Calculated properties

[DFT-PBEsol] YTiIr2 (P4/mmm): c13 = 135.5 GPa, c33 = 317.1 GPa, c44 = 64.41 GPa, Drude plasma energy ħω_p averaged over directions = 4.606 eV, in-plane Drude plasma frequency = 4.385 eV, ħω_p,c = 5.018 eV